{"compound": "AlH2Cl adsorbed on Al/Sc-terminated Al3Sc(111)", "method": "rev-vdW-DF2", "remark": "this method missed its lab check on binding energies; some starts fell apart, so it may be short-lived", "harmonic free energy of adsorption at 10 Pa (200 °C) [eV]": -0.46, "harmonic free energy of adsorption at 10 Pa (300 °C) [eV]": -0.20, "harmonic free energy of adsorption at 10 Pa (400 °C) [eV]": 0.05}
{"compound": "alpha-Al2O3", "space_group": "#167", "system": "As_Al, charge -1, spin 1/2, about C3 symmetry, nucleus: Al with 6 O at 1.79 to 1.99 Å, 3.94 Å from the atom with the most spin, mean of 3 alike", "method": "HSE06 hybrid DFT", "quadrupole coupling eQVzz/h of ²⁷Al [MHz]": -5.55, "field-gradient asymmetry η": 0.54, "net spin on the atom (in its Voronoi cell) [electrons]": 0.001}
{"compound": "the gas-phase dissociative ionization e⁻ + Mo(NtBu)F2 → Mo(NtBu)F + F⁺ + 2 e⁻", "method": "r²SCAN-D4//ωB97X-D3(BJ)", "remark": "not checked against measurements", "thermochemical threshold energy at 0 K [eV]": 22.91}
{"compound": "bare Mo(110)", "system": "tris(tert-butoxy)(hydroxy)silane adsorbed, 1.12 nm² cell", "method": "r²SCAN+rVV10", "remark": "crowded by its periodic images; the adsorbed molecule has a nearly broken bond", "molecular adsorption energy (negative if bound) [eV]": -1.94}
{"compound": "NH2 adsorbed on Si-terminated tetragonal MoSi2(112)", "method": "rev-vdW-DF2", "shortest bond from adsorbate N to surface Si [Å]": 1.72, "N-H bond length within the adsorbate [Å]": 1.02}
{"compound": "isolated Cl⁰–Ru⁰ atom pair", "system": "lowest electronic state found, head-on collision, by centre-of-mass energy", "method": "scalar-relativistic LDA", "remark": "not checked against measurements", "distance of closest approach (at 1 eV) [Å]": 1.614, "distance of closest approach (at 3 eV) [Å]": 1.559, "distance of closest approach (at 10 eV) [Å]": 1.429, "distance of closest approach (at 30 eV) [Å]": 1.242, "distance of closest approach (at 100 eV) [Å]": 1.004, "distance of closest approach (at 300 eV) [Å]": 0.790}
{"compound": "amorphous InGaZnO4 with a low mass density of 4.75 g cm⁻³", "system": "O atom (bonded to 2 In and 2 Zn; 2.65 Å from the defect) at an O vacancy holding two H (charge +2; as one H on metal and a hydroxyl; the missing O was bonded to 2 In, 1 Ga and 1 Zn; nearest metals Zn at 2.0 Å, Ga at 2.1 Å, In at 2.6 Å, In at 2.7 Å and Ga at 3.3 Å)", "method": "r2SCAN meta-GGA", "remark": "such values missed their lab check; a learned potential made the glass", "quadrupole coupling C_Q of ¹⁷O [MHz]": -2.81, "field-gradient asymmetry η": 0.55}
{"compound": "wet-etch step in which H2SO4 in water breaks the Si-O bond of the SiO2 cluster model SiF3-OSi(OH)3", "system": "3 further explicit waters, etchant at 1 mol/L, its parts already together, an alternative to the lowest path found, associative path", "method": "PBE0-D3(BJ)/SMD//B3LYP-D4", "remark": "this method missed its lab check; rough, as a constrained structure stands in for a saddle", "Gibbs energy barrier at 25 °C (largest rise from the reactants or any minimum reached first) [kJ/mol]": 60.5}
{"compound": "bare Au(111)", "system": "ordered monolayer of the thiol C10H5F17S (R-SH → RS* + ½ H2, R = 1H,1H,2H,2H-perfluorodecyl), 2.29 molecules per nm², 1 per cell", "method": "rev-vdW-DF2", "remark": "not checked against measurements; without the herringbone reconstruction", "work function of the uncoated surface [eV]": 5.48}
{"compound": "the first transition state in the aqueous cleavage of the Si-O bond of Si(OH)3-OSi(OH)3 (a cluster model of SiO2) by OH⁻", "system": "no further explicit waters, etchant at 1 mol/L, associative path; at this point: Si-O forms and H transfer", "method": "ωB97M-V/SMD//B3LYP-D4", "Si-O Wiberg bond order (bond to the leaving group)": 0.68, "intrinsic atomic orbital charge on the central Si [e]": 1.89, "intrinsic atomic orbital charge on the leaving O [e]": -1.04, "Si-O Wiberg bond order (forming bond)": 0.34}
{"compound": "an extra Na atom in amorphous Al2SiO5", "system": "charge +1, mean over cells' lowest sites", "method": "r2SCAN meta-GGA", "remark": "this method missed its lab check; a learned potential made the glass", "distance from Na to its nearest atom [Å]": 2.27}
{"compound": "SiHI3/RhSi(011) (MnP-type, Si-terminated, axes b < a < c)", "method": "rev-vdW-DF2", "remark": "this method missed its lab check on binding energies; some starts fell apart, so it may be short-lived", "harmonic free energy of adsorption at 10 Pa (200 °C) [eV]": 0.46, "harmonic free energy of adsorption at 10 Pa (300 °C) [eV]": 0.72, "harmonic free energy of adsorption at 10 Pa (400 °C) [eV]": 0.98}
{"compound": "α-Si3N4", "system": "S_N, on the 6c site with 3 Si neighbours at a mean 1.73 Å", "method": "HSE06 hybrid DFT", "remark": "this method missed its lab check", "highest stable charge [e]": 1, "lowest stable charge [e]": -3}
{"compound": "clean Ru(0001)", "system": "trichloro(cyclopentadienyl)hafnium adsorbed on a full inhibitor layer of aniline (bound by aniline → C6H6N* + ½ H2; 1.9 per nm²), 1.57 nm² cell", "method": "r²SCAN+rVV10", "remark": "not checked against measurements", "molecular adsorption energy (negative if bound) [eV]": -2.57}
{"compound": "amorphous gallium zinc oxide with an atomic Ga:Zn ratio of 1:2", "system": "Zn atom (bonded to 4 O; 3.75 Å from the defect) at an O vacancy holding one H (charge -1; as H on metal; the missing O was bonded to 2 Ga and 2 Zn; nearest metals Ga at 1.8 Å, Zn at 2.6 Å, Zn at 2.8 Å, Zn at 3.3 Å and Zn at 3.4 Å)", "method": "HSE06 on r²SCAN geometries", "remark": "such values missed their lab check; a learned potential made the glass; metals trap two of the electrons, and in HSE06 such forms are almost never as stable as charge +1; includes a lasting rearrangement of the glass", "quadrupole coupling C_Q of ⁶⁷Zn [MHz]": 18.5}
{"compound": "Co atom inserted into amorphous Si3N4", "system": "charge 0, mean over cells' lowest sites", "method": "r2SCAN meta-GGA", "remark": "a learned potential made the glass; the guest binds to a flaw of the glass in some cells", "Bader charge of Co [e]": 0.48, "net spin moment [μB]": 2}
{"compound": "HfZrO4", "space_group": "#7", "system": "O_i–H_i, polar orthorhombic phase, Hf and Zr in alternate (001) planes, charge 0, spin 1/2, about C1 symmetry, nucleus: Zr with 8 O at 2.08 to 2.25 Å, 2.23 Å from the atom with the most spin", "method": "DD-PBE0 on HSE06 geometries", "remark": "this charge is never the stable one", "quadrupole coupling eQVzz/h of ⁹¹Zr [MHz]": 23.7, "net spin on the atom (in its Voronoi cell) [electrons]": -0.011}
{"compound": "Al(N(CH3)2)3(ads) on NiAl(110) terminated by a mixed Al/Ni layer", "method": "r²SCAN+rVV10//rev-vdW-DF2", "remark": "the same calculation in rev-vdW-DF2 missed its lab check on binding energies", "harmonic free energy of adsorption at 10 Pa (200 °C) [eV]": -1.23, "harmonic free energy of adsorption at 10 Pa (300 °C) [eV]": -0.92, "harmonic free energy of adsorption at 10 Pa (400 °C) [eV]": -0.61}
{"compound": "HF adsorbed on Si(100)-(2×1), with one OH and one H on each dimer, and every OH on the same side of the row", "system": "coverage 0.85 per nm², intact", "method": "ωB97M-V//r²SCAN+rVV10", "remark": "not checked against measurements", "adsorption energy (negative if bound) [eV]": -0.66}
{"compound": "wurtzite Al0.67Sc0.33N co-doped with Mg (2.08% of cation sites) and Ti (2.08% of cation sites)", "system": "stress-free, one quasi-random Al30Sc16TiMgN48 cell, uniform polarization reversal through the layered hexagonal structure", "method": "r2SCAN meta-GGA", "remark": "the same calculation in r2SCAN+rVV10 missed its lab check; real films switch at far lower fields", "intrinsic coercive field from the path's steepest slope (forward) [MV/cm]": 12.1, "intrinsic coercive field from the path's steepest slope (backward) [MV/cm]": 11.3}
{"compound": "Ge DB (Ge_2Si back-bonded) near SiO2/relaxed Si0.25Ge0.75(001)", "system": "0.5 Å into the Si0.25Ge0.75 from interface 2, total charge 0, reaction: Ge-H → bare Ge + H in a nearby bond", "method": "HSE06 hybrid DFT", "remark": "one path at one site in one model; the products have a lower arrangement; this method missed its lab check", "reverse barrier [eV]": 0.76, "reaction energy (final less initial state) [eV]": 1.62}
{"compound": "Ir(EtCp)(CO) adsorbed on Ir(111)", "method": "RPBE//rev-vdW-DF2", "remark": "the same calculation in rev-vdW-DF2 missed its lab check", "formation energy (against Ir(s), CH4(g), H2O(g) and H2(g)) [eV]": 8.99}
{"compound": "binding of the C2F3O2⁻ anion to [Co(H2O)6]²⁺ yielding [Co(C2F3O2)(H2O)5]⁺ + H2O in water", "system": "ligand, in any protonation state: trifluoroacetate", "method": "LC-ωPBE-D3(BJ)/SMD//B3LYP-D4 with no outer waters", "remark": "the same calculation in ωB97M-V/SMD missed its lab check; the method's mean absolute error on like measurements is 8.8 log units", "log10 of the binding constant at 25 °C": 2.3}
{"compound": "Si in place of Al at the 180° domain wall on (21-30) in wurtzite AlN", "system": "an IDB* with a kink every 2½ cells, whose step moves those kinks, at -2% biaxial strain across the polar axis, charge +1, one defect per 81 Å² of wall", "method": "PBEsol on r²SCAN+rVV10 geometries", "remark": "not checked against measurements", "barrier for the same area of wall without the defect [eV]": 1.161}